Task: estimate the r2SCAN meta-GGA result for InSb (F-43m) with N on 3.12% of the Sb sites (4.5×10²⁰ cm⁻³) (periodic array of neutral dopants, at the undoped r2SCAN+rVV10 lattice) (remark: not checked against measurements).
Answer: average linear lattice strain if the cell were allowed to relax -0.751 %, linear lattice dilation per unit dopant density -16.66 Å3 and theoretical ΔE_g from dopant-induced strain only 0.137 eV